Calculated properties

N on O's site in amorphous InGaZnO4 of low density (5.24 g/cm³), charge -1, as a nitride ion, with N bonded to Ga at 1.91 Å, Ga at 1.93 Å, Zn at 2.03 Å, In at 2.34 Å by r²SCAN (remark: a learned potential made the glass) → highest harmonic wavenumber of the defect with the host atoms frozen 688 1/cm, Bader partial charge on that nitrogen -1.57 e